First-principles data

DFT-HSE06 run on nitrided SiO2 on the polar faces of 4H-SiC, O atom (bonded to 2 Si at 1.61 to 1.62 Å with an angle of 136°; 2.2 Å from the defect's centre; 2.2 Å into the amorphous SiO2 from the interface at the C face (000-1) of 4H-SiC) at an O vacancy (charge 0; 3.4 Å into the amorphous SiO2 from the interface at the C face (000-1) of 4H-SiC) in a stack (remark: one small model of the interface) finished: IAO-derived net atomic charge q(O) in the ground state = -0.92 e
PBE0-D3(BJ)//ωB97X-D3(BJ) run on the gas-phase dissociation Fe(chd)(CO)3 → Fe(chd)(CO)2 + CO, chd: 1,3-cyclohexadiene (remark: not checked against measurements; a ground state's spin is unsure) finished: BDE at 0 K = 2.03 eV
PBE0-D3(BJ)//ωB97X-D3(BJ) run on gas-phase GaF₃···GeH₄ adduct formed prior to ligand exchange to GaHF₂ and GeH₃F, total electron spin 0 (remark: not checked against measurements) finished: H(298 K) − ΣH(free reactants, 298 K) = -33.6 kJ/mol
HSE06 on r2SCAN geometries run on a-In-Ga-O (cation ratio In:Ga = 1:5), Ga atom (bonded to 4 O; 2.84 Å from the defect) at an O vacancy holding one H (charge -1; as H on metal; the missing O was bonded to 3 Ga; nearest metals Ga at 1.7 Å, Ga at 1.8 Å, Ga at 2.2 Å, In at 3.2 Å and Ga at 3.4 Å) (remark: such values missed their lab check; a learned potential made the glass; metals trap two of the electrons, and in HSE06 such forms are almost never as stable as charge +1) finished: NQCC C_Q for Ga-71 = -19.2 MHz
ωB97M-V/SMD//B3LYP-D4 run on the aqueous cleavage of the Hf-O bond of HfF3-OHf(OH)3 (a cluster model of HfO2) by OH⁻, 3 further explicit waters, etchant at 1 mol/L, hydrolysis (remark: this method missed its lab check; the metal has fewer neighbors than in many solids, so may react far more easily than its film; the metal may hold too few waters; ωB97M-V's barriers on metals are below measured ones; forms with a further bridge, which can be much lower, were left out) finished: Gibbs energy of activation at 25 °C taken as the largest increase from the reactants or any preceding minimum = 66.6 kJ/mol, log10(k_Eyring/s⁻¹) per bond at 25 °C with 1 mol/L etchant = 1.1
harmonic transition-state theory on rev-vdW-DF2 run on the reaction Al(CH3)I* → Al(CH3)* + I* on Cu(111) (remark: this method missed its lab check on barriers) finished: 300 °C reverse rate constant per site at unit coverages, log10(k/s⁻¹) = 11.2
optB88-vdW//rev-vdW-DF2 run on Ir(CH₂CHCH₂)(CO)₃* + H* -> Ir(CO)₃* + CH₃CHCH₂* on Ir (100) (remark: the same calculation in rev-vdW-DF2 missed its lab check; only an estimate, as no saddle converged) finished: activation barrier from reactants adsorbed at infinite separation = 0.84 eV
LAK on r2SCAN geometries run on a-In-Zn-O (cation ratio In:Zn = 5:1), O atom (bonded to 4 In at 2.15 to 2.33 Å), defect-free, melt-quenched sample 7 (remark: such values missed their lab check; a learned potential made the glass) finished: electric quadrupole coupling constant C_Q of the O-17 nucleus = -1.87 MHz
harmonic transition-state theory on r2SCAN+rVV10//rev-vdW-DF2 run on reaction AlH(EtCp)* → Al(EtCp)* + H* on Al-terminated NiAl(100) (remark: the same calculation in rev-vdW-DF2 missed its lab check on barriers; an adsorbate's ring lies on the surface, and has nearly left its metal) finished: log10 of the rate constant of the forward reaction in s⁻¹ at 200 °C = 6.6, log10 of the rate constant of the forward reaction in s⁻¹ at 300 °C = 7.8, log10 of the rate constant of the forward reaction in s⁻¹ at 400 °C = 8.7, 300 °C reverse rate constant per site at unit coverages, log10(k/s⁻¹) = 8.3
DFT-HSE06 run on monoclinic HfO₂ in P2₁/c, pair made of Si at the Hf position and the Li interstitial, charge 0, spin 1/2, about C1 symmetry, nucleus: O with 1 Si at 1.64 Å and 2 Hf at 2.10 to 2.19 Å, 1.64 Å from the atom with the most spin (remark: this charge is never the stable one) finished: a_iso(¹⁷O) = -55.8 MHz, anisotropic ¹⁷O hyperfine coupling constant b (A∥ = a + 2b) = -9.15 MHz, quadrupolar coupling constant χ of oxygen-17 = -3.08 MHz, asymmetry parameter η = 0.74, Voronoi atomic spin population ρ = 0.054 electrons, local s-channel spin population (PAW-sphere projection) = 0.006 electrons
DFT-r2SCAN run on amorphous indium gallium zinc oxide with an atomic ratio of In:Ga:Zn = 2:1:2, O atom (bonded to 2 Ga and 1 Zn; to 2 Ga and 2 Zn without the defect; 3.34 Å from the defect) at an O vacancy with one H 2.2 Å away (charge -1; as H on metal; the missing O was bonded to 1 In and 3 Zn; the metals nearest to the vacant site are Zn at 1.5 Å, In at 1.9 Å, Zn at 2.4 Å, Zn at 2.5 Å and Zn at 3.7 Å) (remark: not checked against measurements; a learned potential made the glass; metals trap two of the electrons, and in HSE06 such forms are almost never as stable as charge +1; without the cell's charged background, about 0.2 eV higher per unit of positive charge; with the core hole its sign may differ) finished: O 1s XPS binding energy shift (initial-state approximation) referenced to the mean of all O sites in the defect-free film = -0.38 eV, initial-state O 1s core-level shift (CLS) from the same atom's binding energy in the pristine structure = 0.02 eV
PBEsol on rescaled r2SCAN geometries run on NiSi in Pnma, bound I–vacancy pair, with the vacancy on the Si site, (remark: not checked against measurements; the lowest interstitial has a host atom off its site, which may take a high barrier to reach; the small cell strains the interstitial, raising its energy) finished: log10 of the vacancy concentration per host atom required to trap 50% of the I at 100 °C = -61.8, log10 of the vacancy concentration per host atom required to trap 50% of the I at 400 °C = -34.2, log10 of the vacancy concentration per host atom required to trap 50% of the I at 800 °C = -21.4
rev-vdW-DF2 run on Pd_3 cluster on the bare buckled-dimer Si(100) surface in its p(2×2) cell, lowest-energy structure found, unreacted with the surface (remark: the same calculation in r2SCAN+rVV10 missed its lab check; an atom lies within the surface; includes the cost of raising sunken adatoms to the surface; the intact adatom is only metastable; rests on an intact structure that is metastable against reacting with the surface; the flat form isn't level) finished: island binding energy per atom with respect to well-separated adatoms (> 0 if bound) = 0.13 eV, energy to remove one atom from the cluster as an isolated adatom = 0.33 eV
DFT-r2SCAN run on NbB₂ in P6/mmm, F interstitial, most stable position, F coordination: 1 B (remark: the real crystal is probably full of vacancies, unlike this ideal one) finished: closest F-B contact = 1.55 Å, F offset from the nearest ideal B position = 1.19 Å
optB88-vdW//rev-vdW-DF2 run on reaction N2H4* → 2 NH2* on Ru(0001) precovered with 1.3 cod per nm², 1.59 nm² cell, cod: 1,5-cyclooctadiene (remark: the same calculation in rev-vdW-DF2 missed its lab check on clean surfaces' barriers; any barrier to entering the layer is left out) finished: transition-state energy relative to the gas-phase reactant = -1.00 eV
G0W0@ωB97X-D3(BJ)//ωB97X-D3(BJ) run on gaseous Mo(allyl)(CO)2, name: (allyl)dicarbonylmolybdenum (remark: not checked against measurements; a ground state's spin is unsure) finished: ionization energy of occupied level 7, counted from the highest, degenerate levels grouped = 13.3 eV, ionization energy of occupied level 8, counted from the highest, degenerate levels grouped = 13.6 eV, ionization energy of occupied level 9, counted from the highest, degenerate levels grouped = 14.0 eV, ionization energy of occupied level 10, counted from the highest, degenerate levels grouped = 14.2 eV, ionization energy of occupied level 11, counted from the highest, degenerate levels grouped = 14.7 eV, ionization energy of occupied level 12, counted from the highest, degenerate levels grouped = 14.9 eV